Calculated properties

* Zn3SnTe4 (I-42m, tetragonal): SCAN0 average volume per atom 32.0 Å³/atom
* PbSnSSe (P2/m, monoclinic): r2SCAN average volume per atom 27.0 Å³/atom
* TiWNiAl (F-43m, cubic): SCAN average volume per atom 13.9 Å³/atom
* GeSi2 (I-4m2, tetragonal), uniaxial [001] strain of -2.4%: r2SCAN average volume per atom 20.7 Å³/atom
* ordered Mg0.75Zn0.25O (P3m1, trigonal): rigid-ion Morse (force field) average volume per atom 12.0 Å³/atom
* ordered W0.8Mo0.2 (Fmmm, orthorhombic), uniaxial [010] strain of +0.8%: PBEsol average volume per atom 15.7 Å³/atom
* ScRhGe (P-62m): PBEsol average volume per atom 16.1 Å³/atom
* ordered ZrS1.25Se0.75 (Pm, monoclinic): rVV10 average volume per atom 24.3 Å³/atom